First-principles data

1. Zn3P2O8 [C2/c, monoclinic]: DFT-PBE directional harmonic mean hole mass ⟨1/m_h*⟩⁻¹ 3.435 m0